Simulation summary

Formula  Space group  System  Theory  Result
Zn8S3Te5  Pm  -  r2SCAN meta-GGA  a-axis lattice constant 9.846 Å; lattice constant b 4.134 Å; cell parameter along the c axis 9.856 Å
Rb2Te5  C2/m  -  DFT (PBEsol)  volume per atom 37.8 Å3/atom
NaAuSe2(010) slab  P21/c, monoclinic  12.5 Å slab  HISS  theoretical minimum direct band gap 0.971 eV
Nb3V3Mo6Si4  P1  -  DFT-LDA  DOS within ~0.4 eV of EF 0.507 states/eV per atom
AgMnBr3  C2/m  (110) surface, 11.5 Å film  DFT (PBEsol)  surface energy per unit area 0.14 J m⁻²
RuAuZn2  P4/mmm, tetragonal  -  DFT (PBEsol)  DOS within ~0.4 eV of EF 0.419 states/eV per atom
Fe2P-type Co2P  -  point defect Au_Co (4-fold site), site fraction 1/18  DFT (PBEsol)  DOS within ~0.4 eV of EF 0.886 states/eV per atom; DOS spin polarization near EF -36.34 %; net spin magnetisation per cell 6.591 μB; highest spin moment of any atom 0.941 μB
Zr4AuGaN2(11-20) slab  P-6m2, hexagonal  8.1 Å slab  HSE06 hybrid DFT  theoretical Eg 0.00 eV
TaPd3  -  thin (10-10)-oriented layer, ~14 Å thick ({10-10} of the parent hexagonal lattice)  rMS-RPBEl  work function Φ 4.60 eV
Rb2PoCl6  I4/m  -  HSE06 hybrid DFT  theoretical minimum direct band gap 4.505 eV
BaCu2InS4  I-42m  neutral Ba vacancy, 32-atom cell, from the pure elements  r2SCAN meta-GGA  energy of formation 6.71 eV
BaMg2P2O8(10-11) slab  P-3, trigonal  12.0 Å slab  DFT (PBEsol)  theoretical minimum direct band gap 4.328 eV
Cd4HgS4Te  Imm2, orthorhombic  -  HSE06 hybrid DFT  volume per atom 27.4 Å3/atom
Sr4PSe2  Cmcm, orthorhombic  point defect S_P, site fraction 1/6  TM  DOS within ~0.4 eV of EF 0.470 states/eV per atom
Ta2NbRu(110) slab  Fm-3m, cubic  6.8 Å slab  r2SCAN meta-GGA  theoretical Eg 0.00 eV
NbTi2SiC4  P3m1, trigonal  point defect B_C (next to 3 Si and 1 Ti), site fraction 1/16  r2SCAN meta-GGA  substitution energy 0.91 eV